Computed values

orthorhombic AuTa2S4 (space group Imm2) / DFT-r2SCAN / volume 21.3 Å³/atom
Au14InSn (space group P4/mmm) / DFT-r2SCAN / states at the Fermi level per eV per atom of its element (Au 5d) 0.081 / states at the Fermi level per eV per atom of its element (In 5s) 0.11 / states at the Fermi level per eV per atom of its element (In 5p) 0.38 / states at the Fermi level per eV per atom of its element (Sn 5s) 0.16 / states at the Fermi level per eV per atom of its element (Sn 5p) 0.39
orthorhombic ScFe2BC (space group Cmcm) / DFT-r2SCAN / largest spin moment within a sphere 1.77 μB / best other order less best altermagnet -105 meV per magnetic atom
tetragonal Mg2ZnCrN4 (space group I-42m) / DFT-r2SCAN / field gradient Vzz (Mg) -0.71 ×10²¹ V/m² / field gradient's asymmetry (Mg) 0.00 / quadrupole coupling size (Mg) 3.40 MHz / highest NQR line (Mg) 1.02 MHz / field gradient Vzz (Zn) 4.88 ×10²¹ V/m² / field gradient's asymmetry (Zn) 0.00